Simulation summary

When Na2 Te1 [#225] (+0.8% uniaxial deformation along [110]) is calculated with PBE, the strain-induced change in total energy is 0.445 meV atom⁻¹ and the uniaxial stress σ (positive in tension) is 0.244 GPa.

When zinc blende AlP (+2.4% uniaxial deformation along [001]) is calculated with GFN1-xTB (tight binding), the strain-induced change in total energy is 2.646 meV atom⁻¹ and the uniaxial stress σ (positive in tension) is 1.666 GPa.

We ran PET-OMat-S (machine-learned potential) on AlB2-type ZrB₂ (-2.4% biaxial strain parallel to (11-20), zero out-of-plane strain) and found that its strain-induced change in total energy is 23.69 meV atom⁻¹ and its average of the two in-plane principal stresses (tension taken as positive) is -16.27 GPa.

When Cd1 Te1 (+2.4% strain along the [110] axis, no transverse cell relaxation) is calculated with Stillinger-Weber (force field), the strain-induced change in total energy is 3.004 meV atom⁻¹ and the uniaxial stress σ (positive in tension) is 1.150 GPa.

We ran PET-OMat-S+D3(BJ) (machine-learned potential) on In1 P1 (ε_biax = +0.75% in the (001) plane) and found that its strain-induced change in total energy is 0.682 meV atom⁻¹ and its average of the two in-plane principal stresses (tension taken as positive) is 0.581 GPa.

When α-Sn (ε_biax = +1.5% in the (001) plane) is calculated with GFN1-xTB (tight binding), the strain-induced change in total energy is 2.703 meV atom⁻¹ and the average of the two in-plane principal stresses (tension taken as positive) is 0.845 GPa.

When FeAs2 [Pnnm] (+3% uniaxial strain along [100]) is calculated with PET-MAD-S 1.6 (machine-learned potential), the strain-induced change in total energy is 10.87 meV atom⁻¹ and the uniaxial stress σ (positive in tension) is 7.845 GPa.

We ran PET-MAD-S 1.6 (machine-learned potential) on sphalerite-type CdSe (ε_biax = +1.6% in the (001) plane) and found that its strain-induced change in total energy is 1.972 meV atom⁻¹ and its average of the two in-plane principal stresses (tension taken as positive) is 0.677 GPa.

When zinc blende BeTe (ε_biax = +3.6% in the (110) plane) is calculated with PBEsol, the strain-induced change in total energy is 22.10 meV atom⁻¹ and the average of the two in-plane principal stresses (tension taken as positive) is 4.426 GPa.

When ordered Sc₀.₅Al₀.₅N [#115] (ε_biax = -1% in the (001) plane) is calculated with PBE, the strain-induced change in total energy is 1.528 meV atom⁻¹ and the average of the two in-plane principal stresses (tension taken as positive) is -1.912 GPa.

We ran PBEsol on hexagonal LaCl₃ (-4.5% biaxial strain parallel to (0001), zero out-of-plane strain) and found that its strain-induced change in total energy is 27.49 meV atom⁻¹ and its average of the two in-plane principal stresses (tension taken as positive) is -3.982 GPa.

When cristobalite-like BPO₄ (ε_biax = +1% in the (001) plane) is calculated with PET-OMat-S (machine-learned potential), the strain-induced change in total energy is 0.619 meV atom⁻¹ and the average of the two in-plane principal stresses (tension taken as positive) is 0.894 GPa.